First-principles data

Compound, System, Theory, Remark, Result
S adatom on bare ZrN(100), -, r2SCAN+rVV10, the program warned about an electronic state, distance to the nearest Zr atom (at its lowest site) 2.57 Å; height above the clean surface's outermost atom (at its lowest site) 2.16 Å; Bader charge (at its lowest site) -1.17 e; magnitude of its Hirshfeld spin moment (at its lowest site) 0.00 μB
GaN(0001) with three of every four top Ga atoms bonded to NH2 and the fourth to NH3, "recoil ejection of NH3 from the surface, NH3 with 1 N-Ga bond to the surface given a translational kick straight out along the normal, its N starting 0.55 Å under the highest atom, in a 1.05 nm² cell at 0 K", DFT (r2SCAN), -, length of its N-Ga bond to the surface (before the kick) 2.00 Å; mean N-H bond length within the group (before the kick) 1.04 Å; total Bader charge of the group (before the kick) 0.09 e; Bader charge of the kicked N (before the kick) -1.42 e; mean Bader charge of the Ga bonded to it (before the kick) 1.62 e
bare Ta(110), "surface Ta atom (bonded to 10 Ta, and to C and O of the adsorbate; 0.1 Å above the adsorbate-free surface's top heavy atom) beside intact adsorbed HCOOH, coverage 0.81 per nm²", RPBE ΔSCF on r2SCAN+rVV10 geometries, -, "core-level Ta 4f7/2 binding energy (from the Fermi level, calibrated to one measured line) 22.13 eV; core-level Ta 4f7/2 binding-energy shift (relative to the substrate's own line) 0.57 eV"
reaction SiH3CH3* → CH3* + SiH3* on Si-terminated CoSi2(111) precovered with 0.7 iPr-dad per nm², "1.49 nm² cell, iPr-dad: 1,4-diisopropyl-1,4-diazabutadiene", harmonic transition-state theory on r2SCAN+rVV10//rev-vdW-DF2, the same calculation in rev-vdW-DF2 missed its lab check on clean surfaces' barriers, "log10 of the forward rate constant in s⁻¹ (200 °C) -8.5; log10 of the forward rate constant in s⁻¹ (300 °C) -5.0; log10 of the forward rate constant in s⁻¹ (400 °C) -2.6; log10 of the backward rate constant in s⁻¹ (300 °C, per site at unit coverages) -12.4; log10 of the reaction probability per collision from the gas (300 °C, if the layer doesn't block it) -16.9"